r2SCAN+rVV10 predicts that BaPr2Sc2O7 (P42/mnm) has an energy separation to the next conduction band at the CBM of 0.03 eV, a smallest energy separation to the next band among states near the valence band maximum of 0.00 eV, a m$_h$* along the lightest direction of 6.79 m0, an effective hole mass m$_h$* along the direction of largest mass of 8.32 m0, an abs(E$_v$↑ − E$_v$↓) of 0.00 eV and a splitting between the top two valence bands at the VBM of 0.16 eV.